cubic Cs₂NaWCl₆ (Fm-3m, no. 225) by r2SCAN+rVV10 → calculated energy gap 2.07 eV